{"compound": "lanthanum molybdenum boride LaMoB4", "space_group": "Pbam", "method": "DD-RSH-CAM with spin-orbit coupling", "calculated energy gap [eV]": 0.33}
{"compound": "NbOF3", "space_group": "Cmcm", "method": "HSE", "calculated energy gap [eV]": 4.04}
{"compound": "magnesium nickel scandium oxide Mg10Ni5Sc4O21", "space_group": "C2/m", "method": "HSE", "cell volume per atom [A^3/atom]": 10.0}
{"compound": "lead niobium oxide PbNb2O6", "space_group": "C2/c", "method": "r2SCAN+rVV10", "incompressibility [GPa]": 110}